First-principles data

At the AM05 level, trigonal Fe5Mn (P-3m1) shows a ΔEf of 0.05 eV per atom.